{"formula": "orthorhombic perovskite lanthanum scandium oxide", "xc": "the study of doping limits (r2SCAN, against HSE06's band edges)", "n-type doping limit (E_CBM − EF) [eV]": 0.35, "p-type doping limit relative to the valence band maximum [eV]": 0.80}
{"formula": "rhombohedral LaGaO3", "sg": "R-3c", "xc": "the study of doping limits (r2SCAN, against HSE06's band edges)", "n-type doping limit (E_CBM − EF) [eV]": 1.24, "p-type doping limit relative to the valence band maximum [eV]": 1.20}
{"formula": "MgZnTeSe", "sg": "R3m, No. 160", "xc": "the study of doping limits (r2SCAN+rVV10, against HSE06's band edges)", "n-type doping limit (E_CBM − EF) [eV]": 0.27, "p-type doping limit relative to the valence band maximum [eV]": -0.37}
{"formula": "α-BaCu₂S₂", "xc": "the study of doping limits (r2SCAN, against HSE06's band edges)", "n-type doping limit (E_CBM − EF) [eV]": 1.59, "p-type doping limit relative to the valence band maximum [eV]": -0.56}
{"formula": "Bi₂GeTe₄", "sg": "R3m, No. 160", "xc": "the study of doping limits (r2SCAN+rVV10, against HSE06's band edges)", "n-type doping limit (E_CBM − EF) [eV]": 0.604, "p-type doping limit relative to the valence band maximum [eV]": 0.06}
{"formula": "Zn₂GaO₂N", "sg": "Cmc2₁, No. 36", "xc": "the study of doping limits (r2SCAN+rVV10, against HSE06's band edges)", "n-type doping limit (E_CBM − EF) [eV]": -0.64, "p-type doping limit relative to the valence band maximum [eV]": 2.19}
{"formula": "Zn4SeS3", "sg": "R3m", "xc": "the study of doping limits (r2SCAN, against HSE06's band edges)", "n-type doping limit (E_CBM − EF) [eV]": 0.06, "p-type doping limit relative to the valence band maximum [eV]": -0.56}
{"formula": "CsAlSe₂", "sg": "C2/c, No. 15", "xc": "the study of doping limits (r2SCAN+rVV10, against HSE06's band edges)", "n-type doping limit (E_CBM − EF) [eV]": 0.33, "p-type doping limit relative to the valence band maximum [eV]": -0.53}
{"formula": "C₄H₆O₂N₄", "sg": "Cmcm, No. 63", "xc": "the study of doping limits (r2SCAN+rVV10, against HSE06's band edges)", "n-type doping limit (E_CBM − EF) [eV]": 2.51}
{"formula": "MgBeTe2", "sg": "I-42d", "xc": "the study of doping limits (r2SCAN+rVV10, against HSE06's band edges)", "n-type doping limit (E_CBM − EF) [eV]": 0.58, "p-type doping limit relative to the valence band maximum [eV]": -0.30, "larger of the doping-limit offsets EC − E_lim(n) and E_lim(p) − EV [eV]": 0.58}
{"formula": "Ag₂InGaS₄", "sg": "I4̄, No. 82", "xc": "the study of doping limits (r2SCAN, against HSE06's band edges)", "n-type doping limit (E_CBM − EF) [eV]": 0.19, "p-type doping limit relative to the valence band maximum [eV]": 0.11}
{"formula": "Ba₂WO₅", "sg": "Pnma, No. 62", "xc": "the study of doping limits (r2SCAN, against HSE06's band edges)", "n-type doping limit (E_CBM − EF) [eV]": -0.17, "p-type doping limit relative to the valence band maximum [eV]": 1.52}
{"formula": "Tl₂HgBr₈", "sg": "C2/m, No. 12", "xc": "the study of doping limits (r2SCAN+rVV10, against HSE06's band edges)", "n-type doping limit (E_CBM − EF) [eV]": 0.26, "p-type doping limit relative to the valence band maximum [eV]": 0.94}
{"formula": "GaAl3N4", "sg": "Pm", "xc": "the study of doping limits (r2SCAN, against HSE06's band edges)", "n-type doping limit (E_CBM − EF) [eV]": -0.07, "p-type doping limit relative to the valence band maximum [eV]": 0.24, "larger of the doping-limit offsets EC − E_lim(n) and E_lim(p) − EV [eV]": 0.24}
{"formula": "PdSe₂O₅", "sg": "C2/c, No. 15", "xc": "the study of doping limits (r2SCAN+rVV10, against HSE06's band edges)", "n-type doping limit (E_CBM − EF) [eV]": 0.37, "p-type doping limit relative to the valence band maximum [eV]": -0.27, "lesser of the p-type doping limit above EV and the n-type doping limit below EC [eV]": -0.27}
{"formula": "InSiTe₃", "sg": "P3̄1m, No. 162", "xc": "the study of doping limits (r2SCAN+rVV10, against HSE06's band edges)", "n-type doping limit (E_CBM − EF) [eV]": -0.415, "p-type doping limit relative to the valence band maximum [eV]": -0.06}
{"formula": "Cu2GeSeS2", "sg": "Imm2", "xc": "the study of doping limits (r2SCAN+rVV10, against HSE06's band edges)", "n-type doping limit (E_CBM − EF) [eV]": -0.10, "p-type doping limit relative to the valence band maximum [eV]": -0.51, "lesser of the p-type doping limit above EV and the n-type doping limit below EC [eV]": -0.51}
{"formula": "potassium monophosphide", "sg": "P2₁2₁2₁, No. 19", "xc": "the study of doping limits (r2SCAN+rVV10, against HSE06's band edges)", "n-type doping limit (E_CBM − EF) [eV]": 0.281, "p-type doping limit relative to the valence band maximum [eV]": -0.63}
{"formula": "LiSrP", "sg": "P6₃/mmc, No. 194", "xc": "the study of doping limits (r2SCAN+rVV10, against HSE06's band edges)", "n-type doping limit (E_CBM − EF) [eV]": 0.02, "p-type doping limit relative to the valence band maximum [eV]": -0.47, "lesser of the p-type doping limit above EV and the n-type doping limit below EC [eV]": -0.47}
{"formula": "FeSi-type osmium monosilicide", "xc": "the study of doping limits (r2SCAN, against HSE06's band edges)", "n-type doping limit (E_CBM − EF) [eV]": 0.36, "p-type doping limit relative to the valence band maximum [eV]": -0.85}
{"formula": "BaCuSeF", "sg": "P4/nmm, No. 129", "xc": "the study of doping limits (r2SCAN, against HSE06's band edges)", "n-type doping limit (E_CBM − EF) [eV]": 1.82}
{"formula": "BaAlBO₄", "sg": "Cm, No. 8", "xc": "the study of doping limits (r2SCAN, against HSE06's band edges)", "n-type doping limit (E_CBM − EF) [eV]": 0.91}
{"formula": "SrAl4O7", "sg": "C2/c", "xc": "the study of doping limits (r2SCAN, against HSE06's band edges)", "n-type doping limit (E_CBM − EF) [eV]": -0.48}
{"formula": "SrGe₇P₁₀", "sg": "P1, No. 1", "xc": "the study of doping limits (r2SCAN, against HSE06's band edges)", "n-type doping limit (E_CBM − EF) [eV]": 0.02}